Calculated properties

1. Sr2MgIrO6 (space group Fm-3m), +1% biaxial strain in the (111) plane: GGA-PBE a-axis length 7.990 angstrom, crystal density 6.353 g/cm³, average nearest-neighbor distance 2.128 angstrom, shortest Sr–neighbor distance in the first coordination shell 2.798 angstrom, first-shell Sr bond distance (max.) 2.841 angstrom, perpendicular strain ε_⊥ along the (111) normal -0.718 %
2. HfZr2O6 (space group P-3m1): GGA-PBE a-axis length 3.608 angstrom, cell length c 8.839 angstrom, crystal density 7.613 g/cm³, average nearest-neighbor distance 2.202 angstrom
3. WMoS3Se, sheet: GGA-PBE a-axis length 3.218 angstrom, b-axis lattice constant 5.571 angstrom, average nearest-neighbor distance 2.435 angstrom, thickness d from the bottommost to the topmost atom 3.294 angstrom
4. BiSb3Te6 (space group R3m): PBE+D3(BJ) a-axis length 4.301 angstrom, cell length c 59.93 angstrom, crystal density 6.954 g/cm³, average nearest-neighbor distance 3.049 angstrom
5. WTiSi2 (space group Pmc21), +1% [001] uniaxial strain: GGA-PBEsol a-axis length 3.901 angstrom, b-axis lattice constant 4.811 angstrom, cell length c 6.052 angstrom, crystal density 8.417 g/cm³, average nearest-neighbor distance 2.478 angstrom, shortest W–neighbor distance in the first coordination shell 2.504 angstrom
6. SbTaO4 (space group Cmmm): GGA-PBEsol a-axis length 7.049 angstrom, b-axis lattice constant 7.186 angstrom, cell length c 3.178 angstrom, crystal density 7.567 g/cm³, average nearest-neighbor distance 2.030 angstrom [measured: SbTaO4 (stibiotantalite, Pna21): density = 7.5 g/cm³]
7. InCl (space group Cmcm): rev-vdW-DF2 a-axis length 4.298 angstrom, b-axis lattice constant 12.23 angstrom, cell length c 4.490 angstrom, crystal density 4.228 g/cm³, average nearest-neighbor distance 2.877 angstrom [measured: density = 4.18 g/cm³ (red, 298 K)]
8. HfZrO4 (space group Pc), -2.4% biaxial strain in the (001) plane: r²SCAN a-axis length 4.946 angstrom, b-axis lattice constant 4.923 angstrom, cell length c 5.340 angstrom, crystal density 8.525 g/cm³, average nearest-neighbor distance 2.042 angstrom, shortest O–neighbor distance in the first coordination shell 2.007 angstrom